{"compound": "normal-density amorphous SiO2 generated by bond switching", "system": "one triplet O2 molecule, most stable site in a single supercell, center 3.15 Å from the nearest unperturbed host atom, shortest guest–host distance d(O–O) = 3.14 Å, static", "method": "r2SCAN+rVV10", "remark": "the glass is a bond-switching model; the search can miss sites where the gas takes an electron or reacts", "atoms-in-molecules (AIM) net molecular charge [e]": -0.01, "molecular spin population as a fraction of that of the isolated molecule": 0.99, "bond distance within the molecule [Å]": 1.224, "largest shift in position of a host atom [Å]": 0.02, "strain energy of the glass network [eV]": 0.00}